{"compound": "intermetallic LaAu2Zn5", "space_group": "Immm", "method": "r2SCAN", "reflectivity for light of wavelength 450 nm [%]": 63, "reflectivity for light of wavelength 550 nm [%]": 69, "reflectivity for light of wavelength 633 nm [%]": 70, "reflectivity for light of wavelength 650 nm [%]": 70}
{"compound": "intermetallic ScMg12", "space_group": "I4/mmm", "method": "r2SCAN", "unscreened plasma energy of the conduction electrons [eV]": 4.52, "smallest eigenvalue of the unscreened plasma frequency tensor [eV]": 4.15, "ħω of the lowest plasmon [eV]": 10.89, "plasmonic quality factor −ε1/ε2 at 633 nm": 1.1, "solar energy absorption of an opaque layer [%]": 21, "visible light transmission (VLT) through a 10 nm film [%]": 17}